At the HSE06 hybrid DFT level, MgPb₃S₅Sn (R3m) shows a theoretical bandgap energy of 0.52 eV.
According to GGA-PBEsol, Cs4Ca4AsPSb2 (Aem2) (at 3 GPa) has a theoretical bandgap energy of 1.52 eV.
According to HSE06 hybrid DFT, ordered Mg₀.₅Cd₀.₅O (Pmmn) has a theoretical bandgap energy of 2.50 eV.
At the GLLB-SC level, Pb3Be3S2Se4 (Cm) (-0.75% uniaxial strain along [010]) shows a theoretical bandgap energy of 2.05 eV.
According to RS-DDH, NaPbRhH6 (F-43m) has a theoretical bandgap energy of 2.88 eV.
According to HLE17, HgPb₄Se₄Te (I4mm) (remark: doubtful: so small a gap may close between the k-points) has a theoretical bandgap energy of 0.07 eV.
According to r2SCAN+rVV10, Al₃As₂B₃N₄ (P3m1) has a theoretical bandgap energy of 0.00 eV.
According to HSE06+D3(BJ), C₅H₆N₂O₅ (P1̄) (ε_biax = -1.2% in the (001) plane) has a theoretical bandgap energy of 3.56 eV.
At the MN15-L level, Co₂O₃ (Ia3̄) shows a theoretical bandgap energy of 0.67 eV. In the lab, Co2O3 (phase not stated) shows a band gap of 1.8 eV (approximate value).
At the HSE06 hybrid DFT level, K2NiF4-type Ca2GeO4 (I4/mmm) shows a theoretical bandgap energy of 5.11 eV.
At the HSE06 hybrid DFT level, Li₇O₆Ta (R3) (+3% shear deformation between [112̄0] and [11̄00]) shows a theoretical bandgap energy of 6.13 eV.
At the HSE06 hybrid DFT level, ordered Ba₀.₅Sr₀.₅ZnSn (P3̄m1) shows a theoretical bandgap energy of 0.00 eV.
According to GGA-PBEsol, AgH₄Tl₃ (Imm2) (lattice fixed to that of Cs₃AgH₄) has a theoretical bandgap energy of 0.65 eV.
At the HSE06 hybrid DFT level, BaMnO₄Sr (I4mm) shows a theoretical bandgap energy of 2.11 eV.
At the vdW-DF3-opt2 level, ordered ScHf₂.₅Zr₀.₅N₄ (I4/mmm) (P = 2 GPa) shows a theoretical bandgap energy of 0.00 eV.
According to HSE06 hybrid DFT, Hf₅Pb (Cmmm) has a theoretical bandgap energy of 0.00 eV.
According to HSE06 hybrid DFT, C₄CrHfZr₂ (C2/m) has a theoretical bandgap energy of 0.00 eV.
At the HSE06 hybrid DFT level, BiO₂ (C2/c) (ε_biax = +3% in the (100) plane) shows a theoretical bandgap energy of 2.10 eV. Experimentally, unstrained BiO2 (monoclinic, C2/c) has an optical gap of 2.0 eV (powder, UV-Vis diffuse reflectance).
At the HSE06 hybrid DFT level, HgPb₃S₃Se (R3m) (remark: doubtful: the k-points may have missed a band edge, or a crossing of bands) shows a theoretical bandgap energy of 1.03 eV.
According to r2SCAN+rVV10, S₆Se₄Sn₃W₂ (P3m1) has a theoretical bandgap energy of 0.00 eV.
At the GGA-PBEsol level, La₃MgO (Pm3̄m) (P = 2 GPa) shows a theoretical bandgap energy of 0.00 eV.
According to r2SCAN meta-GGA, O₂SeY₄ (R3̄m) ((112̄0) plane strained biaxially by +1%, remaining dimensions unchanged) has a theoretical bandgap energy of 0.00 eV.
At the TASK level, ordered K₀.₅Na₀.₅CuS (Pmma) (ordering with Cm symmetry, 57% of pairs unlike) shows a theoretical bandgap energy of 1.62 eV.
According to HSE06 hybrid DFT, Mo₂N₄VZr (P2/m) (ordering with P2/m symmetry, 44% of pairs unlike) has a theoretical bandgap energy of 0.00 eV.